## Ta2V2CN3 (#156)
GGA-PBEsol results
remark: without LO-TO splitting
highest-frequency Γ mode without LO–TO splitting: 663 cm^-1

## WMoAl2N4 (#156)
GGA-PBEsol results
modulus of rigidity (Hill average): 100.8 GPa
E_Hill: 266.1 GPa
c11: 376.3 GPa
c12: 165.5 GPa
c13: 153.2 GPa
c33: 536.2 GPa

## LiLa3Ti4O12 (#8), V_{La}[0] defect (11-fold site), 40-atom cell, chemical potentials of the pure elements
r2SCAN meta-GGA results
ΔE_f: 4.2 eV

## L12 TaCo3 (#221), Bi_{Ta} defect, site fraction 1/8
HSE06 hybrid DFT results
N(E) within ~0.4 eV of E_F: 0.342 states/eV per atom

## HfTi5Rh8In2 (#10)
PET-OMAD-S (machine-learned potential) results
V/N: 15 Å3/atom

## V5MoMn4 (P4/mmm), (101) surface, 5.6 Å film
r2SCAN meta-GGA results
mean NN distance: 2.328 Å
film thickness (nucleus to nucleus): 4.832 Å
shortest nearest-neighbor distance: 2.266 Å

## PtNi3Zn4 (#47), V_{Ni}[0] defect (next to 2 Ni, 2 Pt and 8 Zn), 32-atom host supercell
r2SCAN meta-GGA results
remark: doubtful: the average over energy may be far from the value at the Fermi level itself, and can even change the other way
N(E) within ~0.4 eV of E_F: 0.336 states/eV per atom

## CsLiZrF6 (P312), neutral O interstitial, 27-atom cell, from the pure elements
GGA-PBEsol results
ΔE_f: 2.4 eV